Simulation summary

Crystal	Space group	Case	Method	Remark	Result
PtNi12Sb3	P4/mmm	Ni-site Co (site 5 of 5), 8.33% Co doping	DFT-HSE06	doubtful: the cells may be in different spin or electronic states, so their differences needn't come from the stated change	electronic density of states near the Fermi level (within about 0.4 eV) 0.329 states/eV per atom
Hf7Nb12Mo2W7C21	P1	close pair	DFT-r2SCAN	-	electronic density of states near the Fermi level (within about 0.4 eV) 0.282 states/eV per atom
Mg4SiGeSe8	F-43m	-	PBEsol+D3	doubtful: it includes the strain energy of another functional's geometry	heat of formation -0.81 eV atom⁻¹
Al7As5Sb2	R3m	neutral As-site vacancy (site 3 of 5), 42 atoms per supercell	DFT-HSE06	-	calculated HOMO-LUMO gap 0.000 eV; total spin moment per cell 1 Bohr magnetons; largest local magnetic moment (spin contribution) 0.085 Bohr magnetons